Calculated properties

compound & space group & case & method & remark & electron effective mass m* [m_0] \\
\hline
LiScCl$_4$ & P2/m, #10 & - & r2SCAN+D3(BJ) & doubtful & 1.48 \\
In4Se3S & R3m & - & r2SCAN+D3(BJ) & - & 0.14 \\
Sr$_3$CaO$_4$ & Cmmm, #65 & - & r2SCAN meta-GGA & doubtful & 0.54 \\
Hf$_3$Sn$_2$S$_5$Se$_5$ & P3m1, #156 & - & r2SCAN+rVV10 & - & 0.44 \\
InGa$_4$P$_2$As$_3$ & R3m, #160 & - & r2SCAN meta-GGA & - & 0.07 \\
MgPb$_2$Se$_3$ & P$\bar{3}$m1, #164 & +2.4% biaxial strain in (0001), no Poisson relaxation & DFT (PBEsol) & - & 0.13 \\
Mg$_2$Sc$_2$MoWO$_8$ & C2/m, #12 & - & r2SCAN+D3(BJ) & not the ground state; doubtful & 0.36 \\
Sr$_6$As$_3$P & Cm, #8 & - & HSE06 hybrid DFT & doubtful: it relaxed to a cell whose proportions differ from the given one's by over 8% & 0.18 \\
K$_2$InGaS$_4$ & I$\bar{4}$, #82 & - & DFT (PBEsol) & - & 0.33 \\
MgAl2GeN4 & I-42m & - & r2SCAN meta-GGA & - & 0.33 \\
FeTeSe & Pmn2$_1$, #31 & - & r2SCAN meta-GGA & - & 1.40 \\
CsPOBrCl3 & P1 & - & DFT (PBEsol) & doubtful & 3.35 \\
Ga$_2$TeS & R3m, #160 & - & rev-vdW-DF2 & - & 0.21 \\
Sb$_2$S$_2$Te & R3m, #160 & - & r2SCAN+rVV10 & - & 0.57 \\
SrGaAlS4 & P4/nbm & - & r2SCAN meta-GGA & - & 0.40 \\
Si7Ge5P16 & P1 & - & r2SCAN meta-GGA & - & 0.62 \\
LiAgGa$_2$Se$_4$ & I$\bar{4}$, #82 & - & SG4 & - & 0.14 \\
Al$_2$PBi & I$\bar{4}$2d, #122 & - & DFT (PBEsol) & - & 0.32 \\
NaSnCl$_3$ & Cmc2$_1$, #36 & - & r2SCAN+rVV10 & - & 0.75 \\
P$_4$O$_2$S$_2$TeSe & Cm, #8 & - & r2SCAN+D3(BJ) & - & 0.35 \\
LaSc$_3$O$_6$ & R$\bar{3}$, #148 & - & r2SCAN meta-GGA & - & 1.56 \\
NaSr$_2$AsO & P4/mmm, #123 & - & DFT (PBEsol) & - & 0.18 \\
SrB$_2$S$_4$ & Cccm, #66 & - & r2SCAN meta-GGA & - & 0.61 \\
Cs$_2$Sb$_2$SeTe$_3$ & P1, #1 & - & r2SCAN meta-GGA & - & 0.71 \\
K$_2$AuAgS$_2$ & C2/m, #12 & - & r2SCAN meta-GGA & - & 0.40 \\
CsYIn2I4Br2 & P1 & - & DFT-LDA & - & 1.29 \\
In$_3$GaSe$_4$I$_4$ & P1, #1 & - & rVV10 & - & 0.14 \\
LiSc2O3H & Immm & - & PBEsol+U & - & 0.70 \\
InGa2AlAsSb3 & Cm & - & DFT-LDA & - & 0.02 \\
KGeO$_6$I & P312, #149 & - & HSE06 hybrid DFT & - & 0.58 \\
YSc$_6$GaN$_8$ & Cmmm, #65 & - & r2SCAN meta-GGA & - & 0.28 \\
BePbZn$_2$S$_4$ & I$\bar{4}$2m, #121 & - & GLLB-SC & - & 0.31 \\